revPBE gives ordered Sc0.5Ga0.5N [P4/mmm, no. 123] (+1.6% uniaxial strain along [110], other dimensions held) a calculated band gap of 0.00 eV. rev-vdW-DF2 predicts that SnReSe2Te2 [Pm, no. 6] has a calculated band gap of 0.00 eV. DFT-r2SCAN predicts that Ge2PbSiN4 [I-4, no. 82] (remark: doubtful: the gap is so narrow that the bands may be crossed or inverted) has a calculated band gap of 0.05 eV. DFT (LDA) predicts that PbAl2ZrO6 [P4/mmm, no. 123] has a calculated band gap of 1.75 eV. DFT-PBE predicts that MgZnPI [P3m1, no. 156] (at 8 GPa) has a calculated band gap of 1.17 eV. DFT-HSE06 predicts that La2ScAlO6 [P-6m2, no. 187] has a calculated band gap of 4.87 eV. DFT-PBE predicts that K2Ag2SeTe [P4mm, no. 99] has a calculated band gap of 0.63 eV. DFT-PBEsol predicts that Fe2CoNi2 [R-3m, no. 166] (+1.5% biaxial strain in the (0001) plane, other dimensions held) has a calculated band gap of 0.00 eV. DFT-PBEsol predicts that K2TaNbO6 [P4/mmm, no. 123] has a calculated band gap of 1.56 eV. In experiments on KTa0.5Nb0.5O3 (alloy), the band gap is 3.6 eV. DFT-PBE gives Ti3Al [P63/mmc] (-0.5% uniaxial strain along [0001]) a calculated band gap of 0.00 eV. In experiments on unstrained Ti3Al (P63/mmc), the band gap is 0 eV (metallic, no gap). DFT-PBEsol gives Pb2SrIrO6 [Fm-3m, no. 225] a calculated band gap of 0.00 eV. DFT-r2SCAN gives a sheet of TaAsCl a calculated band gap of 0.00 eV.